First-principles data

- Mn4NiCu4 [I4/mmm]: r2SCAN meta-GGA maximum local magnetic moment 3.76 μ_B, spontaneous magnetization 0.00 T, magnitude of the spin polarisation of the Fermi-level density of states 0.00 %, energy advantage of parallel spin alignment over the best alternative arrangement -94.7 meV per magnetic atom
- F2Ru3S5 [R-3, rhombohedral]: r2SCAN+rVV10 (remark: the magnetic order is undecided) maximum local magnetic moment 0.48 μ_B, spontaneous magnetization 0.06 T, energy advantage of parallel spin alignment over the best alternative arrangement -1 meV per magnetic atom